Computed values

1. InTaS2 (space group P63/mmc): r2SCAN+rVV10 N(E$_{F}$) including spin-orbit coupling 0.37 per eV per atom
2. orthorhombic SnCdCu$_{2}$Te$_{2}$Se$_{2}$ (space group Fmm2, no. 42): r2SCAN+rVV10 N(E$_{F}$) including spin-orbit coupling 0.018 per eV per atom
3. orthorhombic Hg$_{3}$SeS$_{2}$ (space group Cmc2$_{1}$, no. 36): r2SCAN+rVV10 N(E$_{F}$) including spin-orbit coupling 0.004 per eV per atom
4. trigonal RhMnTeO$_{6}$ (space group P$\bar{3}$1c, no. 163): r2SCAN+U N(E$_{F}$) including spin-orbit coupling 0.34 per eV per atom
5. rhombohedral Ge$_{3}$As$_{2}$Te$_{6}$ (space group R3m, no. 160): r2SCAN+rVV10 N(E$_{F}$) including spin-orbit coupling 0.05 per eV per atom
6. Hg2CdTe2Se (space group Cmc21): r2SCAN+rVV10 N(E$_{F}$) including spin-orbit coupling 0.001 per eV per atom
7. monoclinic TiCu$_{2}$Te$_{3}$ (space group C2/m, no. 12): r2SCAN meta-GGA N(E$_{F}$) including spin-orbit coupling 0.06 per eV per atom
8. Sc2AsTe (space group P63/mmc): r2SCAN meta-GGA N(E$_{F}$) including spin-orbit coupling 0.54 per eV per atom
9. orthorhombic BiGa$_{4}$As$_{3}$ (space group Amm2, no. 38): r2SCAN+rVV10 N(E$_{F}$) including spin-orbit coupling 0.012 per eV per atom
10. Pt2AuGa (space group P4/mmm): r2SCAN meta-GGA N(E$_{F}$) including spin-orbit coupling 0.14 per eV per atom
11. tetragonal IrLaAs (space group I4$_{1}$md, no. 109): r2SCAN meta-GGA N(E$_{F}$) including spin-orbit coupling 0.56 per eV per atom
12. trigonal PtCaSbO$_{6}$ (space group P$\bar{3}$1c, no. 163): r2SCAN meta-GGA N(E$_{F}$) including spin-orbit coupling 0.60 per eV per atom
13. monoclinic InSc$_{2}$Rb$_{2}$Te$_{6}$ (space group C2/m, no. 12): r2SCAN+rVV10 N(E$_{F}$) including spin-orbit coupling 0.42 per eV per atom
14. rhombohedral Ir$_{3}$Ca$_{2}$O$_{8}$ (space group R$\bar{3}$m, no. 166): r2SCAN meta-GGA N(E$_{F}$) including spin-orbit coupling 0.43 per eV per atom, E$_{coh}$ with spin-orbit coupling 5.20 eV atom⁻¹
15. orthorhombic GdTe$_{3}$ (space group Cmcm, no. 63): r2SCAN+rVV10 N(E$_{F}$) including spin-orbit coupling 0.21 per eV per atom
16. rhombohedral PtFeMg$_{2}$O$_{6}$ (space group R3, no. 146): r2SCAN+U N(E$_{F}$) including spin-orbit coupling 0.42 per eV per atom